First-principles data

## 4H-silicon carbide (No. 186), Co-for-Si substitution (Co(Si)), 4H, hex. Si site, net charge +1, 1E+20 defects/cc, excl. free-carrier scattering
PBEsol (partly with r2SCAN force constants) + T-matrix and Boltzmann transport results
remark: the same calculation in r2SCAN missed its lab check on dopants that give free carriers; from a small supercell, whose images affect the defect strongly
average mass-only phonon-defect scattering rate at 2 THz: 0.11 ns⁻¹
average mass-only phonon-defect scattering rate at 3 THz: 0.66 ns⁻¹
average mass-only phonon-defect scattering rate at 4 THz: 2.8 ns⁻¹
average mass-only phonon-defect scattering rate at 6 THz: 42 ns⁻¹
average mass-only phonon-defect scattering rate at 8 THz: 90 ns⁻¹
average mass-only phonon-defect scattering rate at 12 THz: 43 ns⁻¹

## a-InGaZnO4 model prepared by cooling at 3 K/ps, Zn atom (bonded to 4 O at 1.88 to 2.16 Å), quenched sample no. 7, free of defects
LAK on r2SCAN geometries results
remark: such values missed their lab check; a learned potential made the glass; the sign means little, as η is near 1
C_Q(⁶⁷Zn): 29.6 MHz

## Cl atom loss from gaseous SnCl3(OCH2CF3) to form SnCl2(OCH2CF3)
B2GP-PLYP-D3(BJ)//ωB97X-D3(BJ) results
remark: not checked against measurements
BDE(0 K): 3.48 eV

## zinc-blende InP (F-43m), Hf on In's site, charge +1, no free-carrier scattering, 1e20 defects/cm³
PBEsol (partly with r2SCAN force constants) + T-matrix and Boltzmann transport results
remark: the same calculation in r2SCAN missed its lab check on dopants that give free carriers; the defect's scattering is probably a little low
average phonon-defect scattering rate at 0.5 THz due to force-constant changes only: 0.073 ns⁻¹
average phonon-defect scattering rate at 1 THz due to force-constant changes only: 2.2 ns⁻¹
average phonon-defect scattering rate at 1.5 THz due to force-constant changes only: 28 ns⁻¹
average phonon-defect scattering rate at 2 THz due to force-constant changes only: 46 ns⁻¹
average phonon-defect scattering rate at 3 THz due to force-constant changes only: 2.7 ns⁻¹

## second transition state in the aqueous cleavage of the Si-Cl bond of SiCl2(OH)-Cl by water, 3 further explicit waters, in pure water, associative path; at this point: H transfer
B3LYP-D4/C-PCM results
interatomic distance r(Si-Cl) for the bond to the departing group: 2.305 angstrom
absolute value of the imaginary frequency: 292 1/cm

## 16-formula-unit anatase TiO2 cell containing 1 substitutional Al_Ti and 1 interstitial H_i, stress-free P1 structure, lowest-energy arrangement identified, parent anatase axes, a ≤ b
DFT (PBEsol) results
remark: not checked against measurements
lattice constant a: 3.766 angstrom
lattice constant b: 3.771 angstrom
c: 9.526 angstrom
V_cell/Z: 33.82 Å^3
max(abs(α − 90°), abs(β − 90°), abs(γ − 90°)): 0.1 °

## tungsten disilicide (WSi2) (No. 139), C11b, tension ∥ [110], all other σ_ij = 0
r2SCAN meta-GGA results
deformation energy ΔE at 1% strain in tension: 2.0 meV atom⁻¹
deformation energy ΔE at 2.5% strain in tension: 11.9 meV atom⁻¹
deformation energy ΔE at 5% strain in tension: 44.5 meV atom⁻¹
deformation energy ΔE at 7.5% strain in tension: 93.6 meV atom⁻¹
deformation energy ΔE at 10% strain in tension: 155.5 meV atom⁻¹

## gas-phase reaction V(NtBu)Et3 → V(NtBu)Et2 + Et
CCSD(T)//PBE0-D3(BJ) results
bond dissociation enthalpy at 298 K: 224.0 kJ/mol

## elementary step CH3CH2C(O)CHCCHCHCH* + * → CH3CHC(O)CHCCHCHCH* + H* on Ru(0001)
rev-vdW-DF2 results
remark: this method missed its lab check
activation energy (E_a) relative to the adsorbed reactant state: 0.18 eV

## a-SiO2 with a surface OH coverage of 4.1 per nm², H2 adsorbed on a full inhibitor layer of trimethoxy(phenyl)silane (bound by SiPh(OMe)3 + H* → SiC8H11O2* + CH4O; 2.1 per nm²), surface cell area 1.45 nm²
r2SCAN+rVV10 results
remark: this method missed its lab check on layers' densities and losses; one patch of a glass that a learned potential made; the slab has a lower form
energy of molecular adsorption, with negative values meaning bound: -0.03 eV

## thermal ALD of NiAl on Al/Ni-terminated NiAl(110) using Ni(CH2CHCH2)2, AlI3 and H2 in sequence, doses: 10 Pa for 2 s then 100 Pa for 10 s then 100 Pa for 10 s, with 5 s purges
a mean-field microkinetic model on r2SCAN+rVV10//rev-vdW-DF2 (worse than guessing on published processes) results
remark: this model missed its lab check; growth from the precursor alone may be false; the model has no sink for the precursor's carbon, so any that stays limits growth; no sign that the precursor is stable
upper temperature limit of the ALD window (scanned from 50 to 400 °C): 400 °C

## otherwise hydrogen-covered silicon (001)-(2×1) surface with SB steps in the rebonded configuration, reaction Ge2H6(g) → GeH3* + GeH3* (dissociative adsorption) at two neighbouring rebonded atoms at a step's foot (bare Si and bare Si), 4.73 nm² supercell
r2SCAN+rVV10 results
remark: not checked against measurements
ΔE_ads before reaction (negative if bound): -0.42 eV
reaction energy relative to the separated reactants, product at the best site found: -2.73 eV

## M-phase (P21/c) HfO2 (-101) film with 8 layers of metal ions and vacuum on both sides, 3 HCl adsorbed on each surface per 35 Å² cell
r2SCAN+rVV10 results
remark: not checked against measurements
effective coordination number in cation layer 1 from the surface, averaged over both faces: 6.4
effective coordination number in cation layer 2 from the surface, averaged over both faces: 6.8
effective coordination number in cation layer 3 from the surface, averaged over both faces: 6.7
effective coordination number in cation layer 4 from the surface, averaged over both faces: 6.7

## gaseous phosphorus pentafluoride (PF5), P atom (bonded to 5 F), isolated molecule
r2SCAN+rVV10 results
minimum P–F bond length: 1.54 angstrom
maximum bond distance r_max(P–F): 1.58 angstrom

## SiH3N(CH3)2* → SiH2N(CH3)2* + H* on the Si-terminated NiSi2(111) surface
RPBE//rev-vdW-DF2 results
remark: the reactant is unbound in this method, so this means little
activation energy (E_a) relative to the adsorbed reactant state: 0.32 eV

## the aqueous reaction Si(OH)2(OSiH3)(CH2NH2) + H2O → Si(OH)3(CH2NH2) + SiH3(OH), undissociated molecules at 1 mol/L in pure water, no explicit solvent
DLPNO-CCSD(T)/CBS//B3LYP-D4 plus ωB97M-V/SMD solvation results
remark: checked against only a few measurements
ΔG_rxn at 25 °C: -8.9 kJ/mol